DFT results

crystal	space group	case	theory	result
MoTe4W	-	two-dimensional crystal	HSE06@PBE	E_vac − E_CBM 3.35 eV
orthorhombic MgSSeZn	Pmm2	-	PBE	V/N 23.3 Å³ per atom